Formula & Symmetry & Case & Functional & Remark & Result \\
\hline
gas-phase dissociation MoCp(CO)2(NO)⁺ → MoCp(CO)2 + NO⁺ & - & - & ωB97M-V//ωB97X-D3(BJ) & not checked against measurements; far from the other functionals; the double hybrid and the other functionals disagree & dissociation energy at 0 K 5.04 eV \\
adlayer of atomic Al on Al-terminated θ-CuAl2(001) & - & 1.46 nm² cell & RPBE//rev-vdW-DF2 & not checked against measurements; lies above a mixture of thinner and denser layers in rev-vdW-DF2 & mean formation energy per adsorbate (2.7 per nm², against Al(s)) 0.10 eV; mean formation energy per adsorbate (5.5 per nm², against Al(s)) 0.07 eV; mean formation energy per adsorbate (8.2 per nm², against Al(s)) 0.03 eV \\
β-phase Si$_3$N$_4$(0001) at coverages of 6.0 NH$_2$ nm⁻² and 6.0 NH nm⁻² & - & reaction N-SiH2I* + NH2 → N-SiHI* + NH3 (hydrogen abstraction by a radical; following N-H* + SiH2I2 → N-SiH2I* + HI; the grafted Si is bonded to one NH of the surface), 1.50 nm² cell & r2SCAN+rVV10 & - & highest occupied level of the slab (after the step, with any gaseous product gone, relative to vacuum) -4.85 eV; lowest unoccupied level of the slab (after the step, with any gaseous product gone, relative to vacuum) -3.00 eV; change in the cell's outward dipole (after the step, with any gaseous product gone, from the surface before the step) -0.04 e Å \\
vacancy-compensated Zn-doped ZrO$_2$ (monoclinic, P21/c) with 6.25% Zn on cation sites and 3.12% vacancies on O sites & - & stress-free, one quasi-random Zr30Zn2O62 cell & LDA & - & mean static permittivity (at fixed strain) 19.0; lowest principal static permittivity (at fixed strain) 16.0; middle principal static permittivity (at fixed strain) 19.8; highest principal static permittivity (at fixed strain) 21.0 \\
atomic S adsorbed on Si0.5Ge0.5(100)-(2×1), with one H on each dimer atom & - & coverage 0.82 per nm² & RPBE-D3//r2SCAN+rVV10 & not checked against measurements; one random arrangement of the alloy; a bond of the surface opens & adsorption energy (negative if bound) -4.15 eV \\
amorphous In-Ga-Zn-O (In:Ga:Zn = 1:3:2) & - & O atom (of a hydroxyl; neighbours Zn at 1.99 Å (which has 5 O), Zn at 2.01 Å (4 O); H at 0.969 Å; 0.97 Å from the defect) at interstitial H (charge -1; as a hydroxyl; nearest metals Zn at 2.4 Å, Zn at 2.5 Å, Zn at 2.8 Å, In at 2.9 Å and Ga at 2.9 Å) & HSE06 on r2SCAN geometries & such values missed their lab check; a learned potential made the glass; metals trap two of the electrons, and in HSE06 such forms are almost never as stable as charge +1 & quadrupole coupling C_Q of ¹⁷O -6.48 MHz; field-gradient asymmetry η 0.32 \\
AlN & P63mc & threading edge (a-type) dislocation, Burgers vector 1/3⟨11-20⟩, line along [0001], glide plane (1-100), lowest core structure found, dipole array with cores 16 Å apart & HSE06 on r2SCAN geometries & this method missed its lab check & highest filled level above the bulk valence band (over both cores, with a bulk gap of 5.59 eV) 0.52 eV; lowest empty level above the bulk valence band (over both cores, with a bulk gap of 5.59 eV) 4.50 eV \\
O vacancy with added F near the amorphous HfO$_2$/amorphous InGa$_3$Zn$_2$O$_8$ interface & - & 0.7 Å into the amorphous InGa3Zn2O8 from interface 1 & r2SCAN & one site in one model; includes a wider rearrangement of the stack; not checked against measurements & binding energy (positive if bound) relative to a free F atom (charge +1 before and after) 5.62 eV \\
a-InGaZnO$_4$ & - & O atom (bonded to 1 In, 2 Ga and 1 Zn; 2.61 Å from the defect) at an O vacancy holding two H (charge 0; as two H on metals; the missing O was bonded to 3 In and 1 Zn; nearest metals Zn at 1.9 Å, In at 2.2 Å, In at 2.2 Å, In at 2.3 Å and Zn at 3.0 Å) & HSE06 on r2SCAN geometries & such values missed their lab check; a learned potential made the glass & quadrupole coupling C_Q of ¹⁷O 1.36 MHz \\
beta-yttrium fluoride & - & Ge replacing Y (GeY) & r2SCAN with HSE06 band edges & this method missed its lab check & highest stable charge 1 e \\
cubic silver & #225 & - & PBEsol on rescaled r2SCAN geometries & not checked against measurements & bulk ballistic conductance per area at 300 K (along [011]) 0.925 ×10¹⁵ S/m² \\
O$_3$* → O$_2$* + O* on Cp-precovered Ru(0001) (1.3 Cp/nm²) & - & 1.59 nm² cell & harmonic transition-state theory on RPBE//rev-vdW-DF2 & an adsorbed state may be short-lived; it may split as it lands; no saddle, as the path falls straight to the products; may be too fast, as any rise to the separated fragments isn't counted; a reactant or product has no intact minimum; further bonds break past the saddle & log10 of the backward rate constant in s⁻¹ (300 °C, per site at unit coverages) -13.2 \\
clean (110) facet of W & - & reaction Mo(CO)6 → Mo(CO)5* + CO* at a full inhibitor layer of butylphosphonic acid (bound by BuPO3H2 → PC4H10O3* + ½ H2; 5.4 per nm²), less one molecule per cell,, 1.48 nm² cell & optB88-vdW//r2SCAN+rVV10 & not checked against measurements; other bonds change too; the inhibitors move aside, over an unknown barrier; the reference layer relaxed to a lower form & reaction energy (from the separated reactants to the adsorbed products) -0.25 eV \\
clean TiN(100) & - & reaction [C5HF6O2]* + MoCl5 → Cl* + [C5HF6O2]MoCl4* at a full inhibitor layer of hexafluoroacetylacetone (enol) (bound by Hhfac → C5HO2F6* + ½ H2; 2.8 per nm²), 1.78 nm² cell, gas at 10 Pa & transition-state theory on r2SCAN+rVV10 & not checked against measurements; from a constrained structure, not a true saddle; the adsorbed precursor is ionized, so this holds only at about one per cell; with estimated vibrations & log10 of the prefactor of the reaction from the adsorbed state in s⁻¹ (400 °C) 10.8; log10 of the rate constant of the reaction from the adsorbed state in s⁻¹ (400 °C) -12.7 \\
aqueous conversion of [MnF3(H2O)3]⁻ (distorted octahedral, sextet) to [MnF3(H2O)]⁻ (tetrahedral, sextet) & - & balanced by liquid water & PBE0-D3(BJ)/SMD//B3LYP-D4 with no outer waters & not checked against measurements & standard Gibbs energy change at 25 °C -21.5 kJ/mol \\
layered hexagonal phase of AlN with a boron cation fraction of 2.08%, constrained to stay flat & - & stress-free, one quasi-random Al47BN48 cell & r2SCAN+rVV10 & not checked against measurements & energy relative to the wurtzite phase 236.7 meV per formula unit \\